harmonic transition-state theory on RPBE//rev-vdW-DF2 gives the elementary step CH$_3$CH$_2$CH$_2$C* + * → CH$_3$CH$_2$CHC* + H* on Ir(100) a log10(k$_1$/s⁻¹), forward step, T = 200 °C of 6.9, a log10(k$_1$/s⁻¹), forward step, T = 300 °C of 8.0, a log10(k$_1$/s⁻¹), forward step, T = 400 °C of 8.8 and a log10 of the reverse rate coefficient in s⁻¹ per surface site at 300 °C, for unit coverages of the reacting species of 7.3.

hybrid DFT (HSE06) predicts that Ga_Si near the Si$_3$N$_4$/Al$_{0.25}$Ga$_{0.75}$N heterointerface on the polar faces (2.8 Å into the amorphous Si3N4 from interface 2, the N face, (000-1), of Al0.25Ga0.75N against Si3N4, at a site bonded to 4 N) (remark: one site in one model; one charge is only metastable; the glass itself may hold the carrier; not converged with the cell's size; this method missed its lab check) has a (-1/-3) charge transition level above the VBM of Al$_{0.25}$Ga$_{0.75}$N of 4.67 eV, a (-1/-3) charge transition level below the CBM of Al$_{0.25}$Ga$_{0.75}$N of -0.95 eV, an ε(-1/-3) − E$_{VBM}$, a-Si$_3$N$_4$ of 4.07 eV, an E$_c$ − E(-1/-3), amorphous Si$_3$N$_4$ of 0.38 eV, a (-2/-3) charge transition level above the VBM of Al$_{0.25}$Ga$_{0.75}$N of 4.27 eV and a (-2/-3) charge transition level below the CBM of Al$_{0.25}$Ga$_{0.75}$N of -0.55 eV.

DFT (r2SCAN) gives an In atom (bonded to 5 O; 3.59 Å from the defect) at interstitial H (charge -1; as a hydroxyl; nearest metals In at 2.6 Å, Ga at 2.7 Å, In at 2.8 Å, Ga at 2.8 Å and In at 2.8 Å) in amorphous In-Ga-Zn oxide (In:Ga:Zn = 2:2:1) (remark: not checked against measurements; a learned potential made the glass; metals trap two of the electrons, and in HSE06 such forms are almost never as stable as charge +1; includes a lasting rearrangement of the glass; without the cell's charged background, about 0.2 eV higher per unit of positive charge; with the core hole its sign may differ) an initial-state In 1s core-level binding energy shift relative to the In average in the defect-free film of -0.22 eV and an In 1s binding energy shift in the initial-state approximation, relative to the same atom without the defect of -0.49 eV.

r2SCAN+rVV10 with HSE06 band edges gives a platinum dopant on a molybdenum site (PtMo) in 2H-molybdenum diselenide (growth conditions chosen to minimise the dopant's formation energy, chemical potentials of -0.2 eV (Pt) and -1.14 eV (Mo) referenced to the elements) (remark: not checked against measurements) a defect formation energy at the valence band maximum (q = +2) of 2.98 eV, a defect formation energy at the valence band maximum (q = +1) of 2.73 eV, a defect formation energy at the valence band maximum (q = 0) of 3.02 eV, a defect formation energy at the valence band maximum (q = -1) of 3.72 eV, a defect formation energy at the valence band maximum (q = -2) of 4.96 eV and a formation energy for E$_F$ in the middle of the band gap of 3.02 eV.

LAK on r2SCAN geometries gives an O atom (bonded to 1 In and 2 Zn; 3.94 Å from the defect) at an O vacancy (charge +2; the missing O was bonded to 1 In, 1 Ga and 1 Zn; nearest metals Zn at 1.8 Å, In at 2.3 Å, Ga at 2.5 Å, Ga at 3.5 Å and In at 4.0 Å) in low-density a-InGaZnO$_4$ (ρ = 5.24 g/cm³) (remark: such values missed their lab check; a learned potential made the glass; includes a lasting rearrangement of the glass) a C_Q(¹⁷O) of 5.05 MHz.

optB88-vdW//rev-vdW-DF2 predicts that the reaction SiH3CH3* → SiH2CH3* + H* on Ni/Si-terminated NiSi(111) precovered with 2.6 PF3 per nm² (1.16 nm² cell) (remark: the same calculation in rev-vdW-DF2 missed its lab check on clean surfaces' barriers) has a barrier height from the adsorbed reactant to the transition state of 0.66 eV, an E$_a$,app (from the gas-phase reactant) of 0.19 eV and a coverage-induced shift of the transition-state energy from its clean-surface value, both relative to the gas phase of 0.32 eV.

PBE0-D3(BJ)//ωB97X-D3(BJ) predicts that the gas-phase dissociative ionization e⁻ + V(NHMe)4 → V(NHMe)3⁺ + NHMe + 2 e⁻ (remark: not checked against measurements) has a thermochemical reaction threshold ΔE(0 K) of 9.24 eV.

optB88-vdW//rev-vdW-DF2 predicts that SiH$_2$Cl$_2$(ads) → SiH$_2$Cl(ads) + Cl(ads) on iPr-amd-precovered (1.3 nm⁻²) Co/Si-terminated CoSi(100) (1.56 nm² cell, iPr-amd: N,N'-diisopropylacetamidinate) (remark: the same calculation in rev-vdW-DF2 missed its lab check on clean surfaces' barriers; the barrier may be too high, as the path starts above the reactants' lowest state; the clean surface's value is doubtful; the clean surface's cell may differ in width) has a coverage-induced shift of the transition-state energy from its clean-surface value, both relative to the gas phase of 0.06 eV.

rev-vdW-DF2 predicts that the reaction NH3* → NH2* + H* on Mo(321) precovered with 1.8 acac per nm² (1.67 nm² cell, acac: acetylacetonate) (remark: the layer has a lower arrangement that the search missed) has a transition-state N–H bond length for the bond being broken of 1.35 Å, an imaginary frequency of the transition state (magnitude, rigid slab) of 1233 cm-1, a net Bader charge of the adsorbate at the transition state of -0.30 e and a zero-point energy contribution to the forward activation barrier of -0.16 eV.

DFT (r2SCAN) predicts that cleavage along a (0001) plane doped with Cu at Ru sites in hexagonal ruthenium (space group P6$_3$/mmc) (Cu areal density 7.9 nm⁻², i.e. 1 per 2 in-plane primitive cells, uncharged cell, interlayer spacing 2.13 Å at the cut) (remark: r2SCAN probably overstates the clean faces' magnetism) has a tensile stress across the cleavage plane when rigidly opened by 0.25 Å of 26.5 GPa, a tensile stress across the cleavage plane when rigidly opened by 0.45 Å of 32.3 GPa, a tensile stress across the cleavage plane when rigidly opened by 0.55 Å of 32.9 GPa, a tensile stress across the cleavage plane when rigidly opened by 0.65 Å of 32.4 GPa, a tensile stress across the cleavage plane when rigidly opened by 0.9 Å of 28.5 GPa and a tensile stress across the cleavage plane when rigidly opened by 1.4 Å of 17.3 GPa.

DFT (r2SCAN) gives the orthorhombic antipolar polymorph of Hf$_{0.5}$Zr$_{0.5}$O$_2$ with Pbca symmetry (coherent with the (101) plane of the polar phase at -3% biaxial strain, in its own most stable orientation, one SQS supercell (Hf$_{16}$Zr$_{16}$O$_{64}$)) (remark: not checked against measurements) a relative energy with respect to the ferroelectric Pca2_1 film of -28.1 meV per formula unit.

transition-state theory on HSE06-D3(BJ)//r2SCAN+rVV10 with a CCSD(T) cluster correction gives the etch step (*O)3Si(CF3) + HCl(g) → (*O)3SiCl + CHF3(g) (HCl replacing CF3) on low-cristobalite SiO$_2$(101) carrying 4.9 single silanol (≡Si–OH) sites per nm² (supercell cross-section 1.63 nm²) (remark: r2SCAN+rVV10 missed its lab check on barriers) a log₁₀ of the surface reaction rate constant k (s⁻¹) from the adsorbed state at 25 °C of -39.0, a log₁₀ of the surface reaction rate constant k (s⁻¹) from the adsorbed state at 250 °C of -16.9 and a log₁₀ of the surface reaction rate constant k (s⁻¹) from the adsorbed state at 600 °C of -5.2.